Simulation summary

DFT (r2SCAN) gives Se on O's site in bixbyite In2O3 [Ia-3] (net spin 0 μB at charge +2 and 1 μB at charge +1) (remark: one charge is never the lowest (negative U); this method missed its lab check) a (2+/+) defect level above the top of the valence band of 1.10 eV and a (2+/+) defect level below the bottom of the conduction band of 0.57 eV.